Calculated properties

K3Gd(BH4)6 (P21/c) was studied in DFT (r2SCAN), where its RMS atomic displacement (K, a axis, 298 K) equals 0.201 Å, its root-mean-square displacement of potassium atoms along b at 298 K equals 0.198 Å, its square root of the c-axis mean-square displacement (MSD) of K at 298 K equals 0.205 Å, its RMS atomic displacement (Gd, a axis, 298 K) equals 0.139 Å, its root-mean-square displacement of gadolinium atoms along b at 298 K equals 0.133 Å and its square root of the c-axis mean-square displacement (MSD) of Gd at 298 K equals 0.140 Å.
Positive charge carriers (holes) in ordered Sr₀.₅Ca₀.₅O₂ (C2/m, monoclinic) was studied in r2SCAN + SOC, where its Seebeck coefficient at 600 K and a carrier concentration of 1e+18 cm⁻³ equals 798 μV K⁻¹, its Seebeck coefficient at 600 K and a carrier concentration of 1e+19 cm⁻³ equals 600 μV K⁻¹, its Seebeck coefficient at 600 K and a carrier concentration of 1e+20 cm⁻³ equals 402 μV K⁻¹ and its Seebeck coefficient at 600 K and a carrier concentration of 1e+21 cm⁻³ equals 208 μV K⁻¹.